Calculated properties

crystal & case & functional & remark & result \\
\hline
the reaction Co(CO)3(NO)(g) → Co(s) + CO2(g) + 2 CO(g) + 1/2 N2(g) & - & rev-vdW-DF2 & this method missed its lab check, putting depositions too far uphill & electronic reaction energy -0.27 eV; reaction free energy with each gas at 1 bar (200 °C) -1.93 eV; reaction free energy with each gas at 1 bar (300 °C) -2.24 eV; reaction free energy with each gas at 1 bar (400 °C) -2.56 eV \\
OH on NiSi(111) with mixed Ni/Si termination & 1.16 nm² cell & optB88-vdW//rev-vdW-DF2 & not checked against measurements & mean formation energy per adsorbate (0.9 per nm², against H2O(g) and H2(g)) -1.45 eV; mean formation energy per adsorbate (3.5 per nm², against H2O(g) and H2(g)) -1.41 eV; mean formation energy per adsorbate (5.2 per nm², against H2O(g) and H2(g)) -1.34 eV; mean formation energy per adsorbate (6.9 per nm², against H2O(g) and H2(g)) -1.28 eV; mean formation energy per adsorbate (8.6 per nm², against H2O(g) and H2(g)) -1.20 eV; mean formation energy per adsorbate (10.4 per nm², against H2O(g) and H2(g)) -1.11 eV \\
the gas-phase dissociative electron attachment e⁻ + ZrH3(SH) → ZrH2(SH) + H⁻ & - & CCSD(T)//ωB97X-D3(BJ) & not checked against measurements & thermochemical threshold energy at 0 K 2.34 eV \\
O DB back-bonded to one Si near SiO2/Si(001), structure model 2 & 3.4 Å into the amorphous SiO2 from interface 2, total charge 0, reaction: O-H + H′2 → O-H′ + HH′ & HISS + transition-state theory with a kT/h prefactor & one path at one site in one model; the same calculation in HSE06 missed its lab check & log10 of the zero-point-corrected forward rate per second (at 125 °C) -21.4; log10 of the zero-point-corrected forward rate per second (at 400 °C) -7.2; log10 of the zero-point-corrected reverse rate per second (at 125 °C) -21.7; log10 of the zero-point-corrected reverse rate per second (at 400 °C) -7.3 \\